DFT results

DFT-r2SCAN gives an O atom (bonded to 3 In; to 3 In and 1 Zn without the defect; 2.66 Å from the defect) at an O vacancy holding one H (charge +1; as H on metal; the missing O was bonded to 2 In and 2 Zn; nearest metals Zn at 1.9 Å, In at 2.1 Å, In at 2.9 Å, Zn at 3.1 Å and Ga at 3.1 Å) in amorphous 3:1:2 indium-gallium-zinc oxide (remark: such values missed their lab check; a learned potential made the glass; the sign means little, as η is near 1) a quadrupole coupling C_Q of ¹⁷O of -3.64 MHz and a field-gradient asymmetry η of 0.94.

r2SCAN+rVV10 gives one Na atom on free-standing monolayer 1H-MoS2 with a 21.8° tilt boundary of pentagons and heptagons, with Mo-Mo bonds (where it lands) (remark: this method missed its lab check) a distance from the sheet's mid-plane of 3.02 Å.

LAK on r2SCAN geometries gives an O atom (bonded to 1 In, 1 Ga and 1 Zn; 2.78 Å from the defect) at an O vacancy holding two H (charge 0; as two H on metals; the missing O was bonded to 3 In; nearest metals In at 2.0 Å, In at 2.2 Å, In at 2.5 Å, Zn at 2.6 Å and In at 3.6 Å) in amorphous 3:1:1 indium-gallium-zinc oxide (remark: such values missed their lab check; a learned potential made the glass) a quadrupole coupling C_Q of ¹⁷O of 4.33 MHz.

HSE06+rVV10 on r2SCAN+rVV10 geometries gives one W adatom on a free-standing one-layer h-BN sheet with a single B vacancy whose 3 rim atoms are O in place of the host atoms (remark: the same calculation in r2SCAN+rVV10 missed its lab check; the top is a crossing of two electronic states) an energy relative to the free atom (at the transition state for passing through) of 2.05 eV and an energy relative to an adatom on the pristine sheet (at the transition state for passing through) of 2.37 eV.

r2SCAN+rVV10 predicts that one HF molecule in amorphous fluorinated silicon oxide (SiOF) with 7 at.% fluorine (simulation cell Si36F8O68) (guest at the saddle point, in the migration bottleneck of one glass model, centred 2.65 Å from the nearest atom before gas insertion, tightest contact H to O 2.19 Å) (remark: the glass is a bond-switching model; the gas only turns or shifts at the saddle) has a harmonic wavenumber of the guest with the glass held still (highest mode) of 3940 cm-1, a harmonic wavenumber of the guest with the glass held still (2nd highest mode) of 460 cm-1, a harmonic wavenumber of the guest with the glass held still (3rd highest mode) of 190 cm-1, a harmonic wavenumber of the guest with the glass held still (4th highest mode) of 140 cm-1 and a harmonic wavenumber of the guest with the glass held still (5th highest mode) of 90 cm-1.

r2SCAN-D4/SMD//B3LYP-D4 with 12 explicit outer waters predicts that the ligand-exchange equilibrium [WO2(OH)2(H2O)2] + C2H4O2 ⇌ [WO2(C2H4O2)(OH)2(H2O)] + H2O in water (ligand, in any protonation state: acetate) (remark: not checked against measurements, and ωB97M-V/SMD's mean absolute error on binding constants is 1.8 log units) has a log10 of the equilibrium constant at 25 °C of -0.6.

rev-vdW-DF2//r2SCAN+rVV10 predicts that the etch step *CuCl + *Cl → CuCl2(g) (the Cu is an adatom, and takes Cl from the terrace) on Cu(111) with 1.1×10¹⁴ Cl/cm² on its terrace (0.88 nm² slab cell) (remark: not checked against measurements) has a reaction energy (to the adsorbed products, before desorption) of -0.17 eV.

optB88-vdW//r2SCAN+rVV10 predicts that the reaction O-H* + Hf(NMe2)4 → O-Hf(NMe2)3* + HNMe2 (Hf(NMe2)4 = tetrakis(dimethylamido)hafnium) at a full inhibitor layer of bis(dimethylamino)dimethylsilane (bound by SiMe2(NMe2)2 + H* → SiC4H12N* + C2H7N; 3.1 per nm²), less one molecule per cell, on OH-terminated amorphous Ta2O5 (4.7 OH nm⁻²) (in-plane cell area 1.27 nm²) (remark: not checked against measurements; from a constrained structure, not a true saddle; one patch of a glass that a learned potential made; the slab has a lower form) has a transition-state energy (relative to the separated reactants) of -0.89 eV and an activation barrier (from the adsorbed state) of 0.22 eV.